Calculated properties

Compound  Space group  Theory  Result
monoclinic AsGa3In2Sb4  Cm  PET-OMat-S (machine-learned potential)  Voigt–Reuss–Hill shear modulus 24.22 GPa; isotropic Young's modulus in the Voigt–Reuss–Hill (VRH) scheme 61.08 GPa; highest zone-center phonon frequency of the computed cell 222.3 cm⁻¹; polycrystalline Poisson's ratio ν (Hill average) 0.261; empirical-model Hv 3.657 GPa; longitudinal wave velocity of the polycrystalline aggregate 3.745 km/s
monoclinic Cl8HfZr  P2  PET-MAD-S 1.6+D3(BJ) (machine-learned potential)  Voigt–Reuss–Hill shear modulus 7.95 GPa; isotropic Young's modulus in the Voigt–Reuss–Hill (VRH) scheme 19.64 GPa; polycrystalline Poisson's ratio ν (Hill average) 0.235
Cr4FeRu3N2  I4/mmm  MACE-MPA-0 (machine-learned potential)  Voigt–Reuss–Hill shear modulus 127.2 GPa; isotropic Young's modulus in the Voigt–Reuss–Hill (VRH) scheme 323.8 GPa; highest zone-center phonon frequency of the computed cell 534.1 cm⁻¹; polycrystalline Poisson's ratio ν (Hill average) 0.272; longitudinal wave velocity of the polycrystalline aggregate 6.711 km/s; transverse acoustic velocity vT in polycrystalline form 3.753 km/s
rhombohedral FePd  R-3m  SevenNet-l3i5 (machine-learned potential)  Voigt–Reuss–Hill shear modulus 37.00 GPa; isotropic Young's modulus in the Voigt–Reuss–Hill (VRH) scheme 104.1 GPa; elastic stiffness constant C11 276.7 GPa; elastic stiffness constant C12 172.1 GPa; elastic stiffness constant C13 154.2 GPa; elastic stiffness constant C33 198.1 GPa
monoclinic AlCu3In2O6  C2/m  MACE-MPA-0 (machine-learned potential)  Voigt–Reuss–Hill shear modulus 47.89 GPa; isotropic Young's modulus in the Voigt–Reuss–Hill (VRH) scheme 128.1 GPa
tetragonal Al2GaInSb4  P-42m  PET-OMAD-S (machine-learned potential)  Voigt–Reuss–Hill shear modulus 26.24 GPa; isotropic Young's modulus in the Voigt–Reuss–Hill (VRH) scheme 66.74 GPa; highest zone-center phonon frequency of the computed cell 313.0 cm⁻¹; mixing energy relative to Al3InSb4 and InGa3Sb4 in the P-43m structure 1.923 meV atom⁻¹; polycrystalline Poisson's ratio ν (Hill average) 0.272; empirical-model Hv 3.962 GPa
trigonal CHfNW  P3m1  PET-OMAD-S (machine-learned potential)  Voigt–Reuss–Hill shear modulus 172.6 GPa; isotropic Young's modulus in the Voigt–Reuss–Hill (VRH) scheme 431.1 GPa; elastic stiffness constant C11 523.1 GPa; elastic stiffness constant C12 141.5 GPa; elastic stiffness constant C13 154.8 GPa; elastic stiffness constant C33 640.7 GPa
tetragonal FeMnNiPd  P4mm  SevenNet-0 (machine-learned potential)  Voigt–Reuss–Hill shear modulus 47.84 GPa; isotropic Young's modulus in the Voigt–Reuss–Hill (VRH) scheme 122.3 GPa; elastic stiffness constant C11 169.8 GPa; elastic stiffness constant C12 38.69 GPa; elastic stiffness constant C13 74.56 GPa; elastic stiffness constant C33 115.6 GPa
triclinic Si4TaW  P-1  PET-MAD-S 1.6 (machine-learned potential)  Voigt–Reuss–Hill shear modulus 150.1 GPa; isotropic Young's modulus in the Voigt–Reuss–Hill (VRH) scheme 348.5 GPa; polycrystalline Poisson's ratio ν (Hill average) 0.161; longitudinal wave velocity of the polycrystalline aggregate 6.235 km/s; transverse acoustic velocity vT in polycrystalline form 3.963 km/s; θD from elastic constants 540.6 K
orthorhombic CsKS3  Cmc21  SevenNet-l3i5 (machine-learned potential)  Voigt–Reuss–Hill shear modulus 5.42 GPa; isotropic Young's modulus in the Voigt–Reuss–Hill (VRH) scheme 14.02 GPa; highest zone-center phonon frequency of the computed cell 422.8 cm⁻¹; polycrystalline Poisson's ratio ν (Hill average) 0.293; longitudinal wave velocity of the polycrystalline aggregate 2.601 km/s; transverse acoustic velocity vT in polycrystalline form 1.407 km/s
orthorhombic GeSi4Sn3  Fmm2  GFN1-xTB (tight binding)  Voigt–Reuss–Hill shear modulus 27.11 GPa; isotropic Young's modulus in the Voigt–Reuss–Hill (VRH) scheme 72.47 GPa; highest zone-center phonon frequency of the computed cell 464.0 cm⁻¹; mixing energy relative to SiGe and SiSn in the Pmma structure -102.9 meV atom⁻¹
NaLiSc2F8  P2/m  DFT (PBE)  Voigt–Reuss–Hill shear modulus 17.12 GPa; isotropic Young's modulus in the Voigt–Reuss–Hill (VRH) scheme 47.08 GPa; highest zone-center phonon frequency of the computed cell 508.1 cm⁻¹; polycrystalline Poisson's ratio ν (Hill average) 0.375; longitudinal wave velocity of the polycrystalline aggregate 5.251 km/s; transverse acoustic velocity vT in polycrystalline form 2.349 km/s
orthorhombic MoTa2W2  Fmm2  EAM (force field)  Voigt–Reuss–Hill shear modulus 105.7 GPa; isotropic Young's modulus in the Voigt–Reuss–Hill (VRH) scheme 278.0 GPa; polycrystalline Poisson's ratio ν (Hill average) 0.315; longitudinal wave velocity of the polycrystalline aggregate 4.862 km/s; transverse acoustic velocity vT in polycrystalline form 2.529 km/s; θD from elastic constants 330.4 K
orthorhombic Ga3In2Sb5  Imm2  MACE-MPA-0 (machine-learned potential)  Voigt–Reuss–Hill shear modulus 22.16 GPa; isotropic Young's modulus in the Voigt–Reuss–Hill (VRH) scheme 57.16 GPa; polycrystalline Poisson's ratio ν (Hill average) 0.290; empirical-model Hv 3.346 GPa; longitudinal wave velocity of the polycrystalline aggregate 3.723 km/s; transverse acoustic velocity vT in polycrystalline form 2.025 km/s
tetragonal Al4AsPSb2  I-4  MACE-MPA-0 (machine-learned potential)  Voigt–Reuss–Hill shear modulus 32.29 GPa; isotropic Young's modulus in the Voigt–Reuss–Hill (VRH) scheme 83.30 GPa; highest zone-center phonon frequency of the computed cell 369.7 cm⁻¹; mixing energy relative to Al4PAs3 and Al4PSb3 in the I-42m structure 7.249 meV atom⁻¹; polycrystalline Poisson's ratio ν (Hill average) 0.290; empirical-model Hv 4.876 GPa
Zn2Sn2GeO8  C2/m  MACE-MPA-0 (machine-learned potential)  Voigt–Reuss–Hill shear modulus 30.05 GPa; isotropic Young's modulus in the Voigt–Reuss–Hill (VRH) scheme 76.41 GPa; polycrystalline Poisson's ratio ν (Hill average) 0.271; longitudinal wave velocity of the polycrystalline aggregate 4.235 km/s; transverse acoustic velocity vT in polycrystalline form 2.372 km/s; θD from elastic constants 329.2 K